We ran r²SCANh on YIn2N3 [P-3m1] and found that its computed max. energy gap near E<sub>F</sub> is 2.121 eV and its computed highest occupied to lowest unoccupied eigenvalue gap is 2.121 eV.
We ran BLYP on Cu<sub>2</sub>GeO<sub>4</sub> [I-42m] (remark: doubtful: it includes the strain energy of another functional's geometry) and found that its formation energy from the elements is -0.93 eV atom⁻¹.
When Os [P6<sub>3</sub>/mmc] is calculated with PBE+rVV10L, the electronic density of states near the Fermi level (within about 0.4 eV) is 0.606 states/eV per atom.
We ran GGA-PBEsol on CHf<sub>2</sub>N<sub>4</sub>Ti<sub>3</sub> [R-3m] and found that its electronic density of states near the Fermi level (within about 0.4 eV) is 0.362 states/eV per atom.
We ran GGA-PBE on Pt on the Rh site (PtRh) in RhRu<sub>4</sub> [P6<sub>3</sub>/mmc] (doped with 25% platinum) and found that its unit-cell parameter a is 2.726 Å, its cell parameter along the c axis is 21.60 Å, its average of the 12 shortest interatomic distances from the doping site is 2.757 Å and its ΔV/V (per-atom volumes) is 0.592 %.
We ran DFT-LDA on an atomically thin sheet of SSe<sub>2</sub>SnTeZr and found that its electronic density of states near the Fermi level (within about 0.4 eV) is 0.244 states/eV per atom and its mixing energy relative to isostructural ZrSnSSe<sub>3</sub> and ZrSnSTe<sub>3</sub> sheets is -17.20 meV/atom.
We ran r2SCAN meta-GGA on the (110) surface of TaCo2Al [P4/mmm] (5.9 Å film) and found that its electronic density of states near the Fermi level (within about 0.2 eV) is 0.743 states/eV per atom.
When Hg on the Ga site (HgGa) in GaHf<sub>2</sub>Sb<sub>3</sub> [P-4m2] (sublattice concentration 1/4) is calculated with GGA-PBE (remark: doubtful: it includes the strain energy of another functional's geometry), the ΔE<sub>sub</sub> is 0.94 eV.